HfSiAlOxNy glass (Hf:Si:Al = 55:25:20, O:N = 72:28) | r²SCAN (remark: a learned potential made the glass) | static dielectric constant ε0: 16.4
Si0.56La0.32Al0.12O1.78 glass | r²SCAN (remark: a learned potential made the glass) | static dielectric constant ε0: 10.6
amorphous Sn77In23 oxide | r²SCAN (remark: a learned potential made the glass) | static dielectric constant ε0: 14.7
Ge0.27As0.23Se0.44S0.06 glass | r²SCAN (remark: a learned potential made the glass) | static dielectric constant ε0: 11.3
Hf0.6La0.3Si0.1O1.85 glass | r²SCAN (remark: a learned potential made the glass) | static dielectric constant ε0: 18.5
Si0.74P0.19Ge0.07O2.095 glass | r²SCAN (remark: a learned potential made the glass) | static dielectric constant ε0: 3.88
Ta0.62Ge0.24Nb0.07Ti0.07O2.345 glass | r²SCAN (remark: a learned potential made the glass) | static dielectric constant ε0: 17.1
amorphous Hf70Al15Mg15 oxide | r²SCAN (remark: a learned potential made the glass) | static dielectric constant ε0: 16.0
Al0.84Nb0.16O1.66 glass | r²SCAN (remark: a learned potential made the glass) | static dielectric constant ε0: 11.4
B0.66P0.19Si0.15O1.765 glass | r²SCAN (remark: a learned potential made the glass) | static dielectric constant ε0: 3.87
Al0.5Mg0.25Zr0.16Si0.09O1.5 glass | r²SCAN (remark: a learned potential made the glass) | static dielectric constant ε0: 11.3
a-In0.47Zn0.31Si0.16Sn0.06Ox | r²SCAN (remark: a learned potential made the glass) | static dielectric constant ε0: 12.8
a-ZrYOx (Zr:Y = 88:12) | r²SCAN (remark: a learned potential made the glass) | static dielectric constant ε0: 24.0
amorphous As28In11Se61 | r²SCAN (remark: a learned potential made the glass) | static dielectric constant ε0: 14.8
HfZrOxNy glass (Hf:Zr = 53:47, O:N = 75:25) | r²SCAN (remark: a learned potential made the glass) | static dielectric constant ε0: 26.7
amorphous Ge47S33Te20 | r²SCAN (remark: a learned potential made the glass) | static dielectric constant ε0: 21.4
a-Al0.4Hf0.34Ta0.14Ti0.12Ox | r²SCAN (remark: a learned potential made the glass) | static dielectric constant ε0: 15.1
amorphous Hf75Al25 oxynitride with 25% N | r²SCAN (remark: a learned potential made the glass) | static dielectric constant ε0: 19.5
Zn0.66W0.18Mg0.09Ga0.07O1.395 glass | r²SCAN (remark: a learned potential made the glass) | static dielectric constant ε0: 12.4
La0.55Hf0.28Ti0.17O1.725 glass | r²SCAN (remark: a learned potential made the glass) | static dielectric constant ε0: 23.9
amorphous Al59Si24Li17 oxide | r²SCAN (remark: a learned potential made the glass) | static dielectric constant ε0: 7.49
Hf0.69Sr0.31O1.69 glass | r²SCAN (remark: a learned potential made the glass) | static dielectric constant ε0: 15.9
amorphous Si53Al25P22 oxide | r²SCAN (remark: a learned potential made the glass) | static dielectric constant ε0: 4.30
SiAlYOxNy glass (Si:Al:Y = 50:32:18, O:N = 53:47) | r²SCAN (remark: a learned potential made the glass) | static dielectric constant ε0: 10.2